DFT results

At the r2SCAN+rVV10 level, the reaction C2H5* → H* + C2H4(g) (β-hydride elimination; the group's β H atom goes to the As atom that bore the alkyl) at the two atoms of one dimer (As-C2H5 and bare As) on otherwise clean AlAs(001)-c(4×4)β (the dimer is the middle one of its block, 1.28 nm² cell) (remark: not checked against measurements; other bonds change too; the surface rearranged as it relaxed) shows an E_act, measured from the start of the reaction coordinate of 1.87 eV and an activation energy of the reverse reaction starting from the adsorbed products of 0.55 eV.
According to HSE06-D3(BJ)//r2SCAN+rVV10, the etch step (*Ge)SiHF2 → *GeF + SiHF(g) (SiHF leaving) on (111) surface of germanium with every outermost atom terminated by a single hydrogen atom (1.25 nm² cell) (remark: r2SCAN+rVV10 missed its lab check on barriers; the products lie above the transition state; the saddle covers only part of the step; the saddle may be that of another motion) has an activation energy of 2.94 eV and an overall barrier height (greatest energy of any state above any preceding one, desorption steps included) of 3.69 eV.
At the r2SCAN+rVV10 level, the reaction O-Hf(OiPr)3* → O-HfH(OiPr)2* + Me2C=O (β-hydride elimination; following O-H* + Hf(OiPr)4 → O-Hf(OiPr)3* + iPrOH; the grafted Hf is bonded to one O and one OH of the surface) on SiO2(101) (α-cristobalite, 4.9 single silanols/nm²) (1.63 nm² cell) (remark: not checked against measurements) shows an activation energy of 1.67 eV, an Ea,rev (from adsorbed products) of 0.01 eV and an overall kinetic barrier (largest E_later − E_earlier over all pairs of states, counting desorption) of 2.77 eV.
At the HSE06-D3(BJ)//r2SCAN+rVV10 with a ωB97M-V cluster correction level, the etch step (*Si)2(*SiBr)SiBr + H2O(g) → (*Si)2SiBr(OH) + *SiHBr (H2O breaking the Si-Si dimer bond) on bromine-passivated Si(100)-2×1 surface with one bromine atom on each dimer atom (1.18 nm² cell) (remark: r2SCAN+rVV10 missed its lab check on barriers) shows an intrinsic activation barrier (referenced to the adsorbed reactants) of 1.92 eV and an overall barrier height (largest energy of any state relative to any preceding state) of 1.92 eV.
According to r2SCAN+rVV10, the etch step (*N)3Si(NH2) + HCl(g) → (*N)2SiCl(NH2) + *NH (HCl breaking the Si-N back bond) on (10-10) surface of β-Si3N4 terminated by NH2 (4.5 nm⁻²) and NH (4.5 nm⁻²) (1.32 nm² cell) (remark: this method missed its lab check on barriers; a higher saddle may lie on the way; a proton is already shared or passed in the adsorbed state; the saddle covers only a later part of the step) has an intrinsic activation barrier (referenced to the adsorbed reactants) of 2.25 eV.
At the RPBE//r2SCAN+rVV10 level, the etch step CH3Cl(g) → CH3 (on 1 As) + Cl (on 1 Ga) (CH3Cl breaking its C-Cl bond) on (110) face of GaAs with no preadsorbed species (1.35 nm² cell) (remark: not checked against measurements) shows an intrinsic activation barrier (referenced to the adsorbed reactants) of 0.83 eV, a TS energy relative to isolated reactants of 0.92 eV, a ΔE‡_rev of 1.62 eV and an overall barrier height (largest energy of any state relative to any preceding state) of 0.92 eV.
According to rev-vdW-DF2//r2SCAN+rVV10, the etch step (*Ge)2(*SiH)Ge• + NF3(g) → (*Ge)2(*SiH)GeF + NF2(g) (the dangling bond taking F from NF3) on Si0.5Ge0.5(100)(2×1) with two H per dimer (one on each atom) (1.22 nm² cell) (remark: r2SCAN+rVV10 missed its lab check on barriers; one random arrangement of the alloy; semilocal DFT tends to lower or remove radicals' barriers) has an intrinsic activation barrier (referenced to the adsorbed reactants) of 0.06 eV, a TS energy relative to isolated reactants of -0.10 eV, a reverse barrier height measured from the adsorbed product state of 2.13 eV and an overall barrier height (greatest energy of any state above any preceding one, desorption steps included) of 0.16 eV.
At the ωB97M-V//r2SCAN+rVV10 level, the ligand transfer O* + PCl3 → O-PCl2* + Cl*, which hands Cl to a top Zr atom (originally bonded to 6 O) on unmodified (-111) face of monoclinic-phase ZrO2 (1.33 nm² cell) (remark: not checked against measurements; a higher saddle may lie on the way; a lower path may exist; other bonds change too; the saddle may be that of another motion) shows an E_act relative to an intermediate state of 1.43 eV, a transition state energy with respect to the separated reactants of 0.30 eV, a reverse activation energy from an intermediate of 3.57 eV and a highest overall barrier between any state and a later state on the energy profile of 1.43 eV.
According to rev-vdW-DF2//r2SCAN+rVV10, the etch step *Al + *OH + HF(g) + H2O(g) → *Al-F + H2O(g) + H2O(g) (HF turning OH into H2O, with H2O as the proton's relay) on hydroxylated (0001) face of α-phase Al2O3 carrying 15.3 × 10¹⁴ bridging OH/cm² (1.37 nm² cell) (remark: not checked against measurements; a lower path may exist; a surface atom is also pulled from its site) has a ΔE‡ relative to the adsorbed state of 1.58 eV, a transition state energy with respect to the separated reactants of 0.29 eV and an Ea,rev (from the adsorbed products) of 0.42 eV.
According to HSE06-D3(BJ)//r2SCAN+rVV10, the reaction O-H* + GaMe3 → O-GaMe2* + CH4 (first ligand exchange) on hydroxylated monoclinic HfO2(-111), with 2.3 terminal OH and 2.3 bridging OH per nm² (1.31 nm² cell) (remark: r2SCAN+rVV10 missed its lab check on barriers; other bonds change too) has a transition-state energy above the adsorbed reactants of 0.74 eV, a TS energy relative to isolated reactants of -0.60 eV, an Ea,rev (from adsorbed products) of 0.92 eV and an overall kinetic barrier (largest E_later − E_earlier over all pairs of states, counting desorption) of 0.74 eV.
According to r2SCAN+rVV10, the etch step HBr(g) → Br (on 1 Ti) + H (on 1 O), with the surface's Ti-F formed (HBr splitting its H-Br bond, starting over Ti and O) on fluorinated anatase TiO2(001) slab, terminal F density 4.7 nm⁻² (1.28 nm² cell) (remark: not checked against measurements; a higher saddle may lie on the way; the saddle covers only a later part of the step) has a ΔE‡ relative to the adsorbed state of 0.20 eV, a transition state energy with respect to the separated reactants of -0.11 eV and a highest overall barrier between any state and a later state on the energy profile of 0.20 eV.